First-principles data

Within PBEsol, a slab cut parallel to the (001) plane of ZnP₂ (~14 Å thick, outermost P replaced by Sb) is found to have a calculated band gap of 1.19 eV.

A slab cut parallel to the (11-20) plane of In₂GaAs₃ (t_film ≈ 11 Å, surface ∥ parent {110}_cubic) was studied in HSE06@PBE, where its calculated band gap equals 1.15 eV.